Zn on Al's site next to a vacancy of N in wurtzite AlN in P63mc (charge +1, spin 1/2, about Cs symmetry, nucleus: Al with 3 N at 1.84 to 1.85 Å, with the most spin, mean of 2 alike) was studied in DD-PBE0 on HSE06 geometries, where its ²⁷Al quadrupolar coupling constant equals 22.5 MHz and its spin-up minus spin-down electron count in the atom's Voronoi cell equals 0.219 electrons.
Within DD-PBE0 on HSE06 geometries, the Ca-Zr pair (Ca(Al)–Zr(Al)) in alpha-alumina in R-3c, no. 167 (charge +2, spin 1, about C1 symmetry, nucleus: Al with 6 O at 1.80 to 2.03 Å, 1.97 Å from the atom with the most spin, mean of 2 alike) is found to have a ²⁷Al quadrupolar coupling constant of 4.99 MHz and a spin-up minus spin-down electron count in the atom's Voronoi cell of -0.008 electrons.